First-principles data

Q: What does r²SCAN give for Ba2AlGa3Se8 (Pm, no. 6)?
A: The hole effective mass m_h* harmonically averaged over directions is 0.832 m0, the maximum phonon frequency at Γ (simulation cell) is 388.8 cm^-1 and the E_mix (ref. BaGa2Se4 and BaAl2Se4, both Cccm) is 0.883 meV atom⁻¹.

Q: What does GGA-PBEsol give for BeZnSi2As4 (I-4, no. 82)?
A: The hole effective mass m_h* harmonically averaged over directions is 0.203 m0, the Hill-averaged shear modulus G_H is 50.87 GPa, the E_VRH is 125.5 GPa, the C11 is 126.4 GPa and the C12 is 53.60 GPa.

Q: What does r²SCAN+D3(BJ) give for SrBi2HfO6 (R3)?
A: The hole effective mass m_h* harmonically averaged over directions is 3.051 m0.

Task: estimate the TASK result for KRbAl2Te4 (P2/m, no. 10).
Answer: hole effective mass m_h* harmonically averaged over directions 1.190 m0